{"compound": "In2NTi2", "space_group": "R-3m", "method": "PET-MAD-S 1.6 (machine-learned potential)", "lowest optical phonon frequency at Γ (imaginary shown as negative) [cm⁻¹]": 61.04}
{"compound": "Au2Br4Cl2Hf", "space_group": "C2/m", "system": "with the lattice vectors of Tl2HfCl2Br4", "method": "DFT-r2SCAN", "lowest optical phonon frequency at Γ (imaginary shown as negative) [cm⁻¹]": -75.49, "mean high-frequency relative permittivity": 4.474, "zero-frequency electronic refractive index (directional average)": 2.115}
{"compound": "Ba2CuPtGe6", "space_group": "Amm2", "method": "DFT-HSE06", "calculated band gap Eg [eV]": 0.0}
{"compound": "V4AuCuC2", "space_group": "P-6m2", "method": "DFT-r2SCAN", "ρab (phonon-limited, 300 K) [μΩ-cm]": 39.76, "phonon-limited electrical resistivity ρc at 300 K [μΩ-cm]": 28.83, "electron-phonon coupling strength λ": 0.575, "electron mean free path λ (300 K) [nm]": 3.532}
{"compound": "As5Ga8Sb3", "space_group": "I-4m2", "method": "DFT-r2SCAN", "atomic volume [Å³/atom]": 25}
{"compound": "stannite Cu2ZnGeS4", "space_group": "I-42m", "system": "-1.5% biaxial strain in the (001) plane, other dimensions held", "method": "DFT-r2SCAN", "energy relative to the unstrained structure [meV atom⁻¹]": 4.894, "average in-plane stress (σxx + σyy)/2 (tensile > 0) [GPa]": -2.935}
{"compound": "In6Ir", "space_group": "P4/mmm", "system": "+1.5% isotropic strain within the (110) plane", "method": "DFT-PBEsol", "remark": "without LO-TO splitting", "ω_max(Γ) [cm⁻¹]": 163}
{"compound": "Cu2SiTe3", "space_group": "Cmc2_1", "method": "DFT-PBEsol", "lowest optical phonon frequency at Γ (imaginary shown as negative) [cm⁻¹]": 37.22}
{"compound": "As6In7N", "space_group": "R3", "method": "AK13", "remark": "doubtful: the gap is so narrow that the bands may be inverted", "hole effective mass (harmonic mean over directions) [m₀]": 0.071}
{"compound": "AlHf4N4", "space_group": "I4/m", "system": "with the lattice vectors of ScHf4N4", "method": "DFT-r2SCAN", "remark": "without LO-TO splitting", "ω_max(Γ) [cm⁻¹]": 507}
{"compound": "Hf2MoNi2VZr2", "space_group": "I4mm", "method": "DFT-r2SCAN", "E_f [eV/atom]": -0.2}
{"compound": "NbSc2Zn", "space_group": "P4/mmm", "method": "PET-MAD-S 1.6 (machine-learned potential)", "remark": "without LO-TO splitting", "ω_max(Γ) [cm⁻¹]": 211}